{"formula": "gamma-InSe", "sg": "R3m", "case": "reaction: release_Se", "xc": "the RPA on a reaction (on r2SCAN's orbitals)", "RPA reaction energy for release of solid Se [eV per Se atom]": 1.24}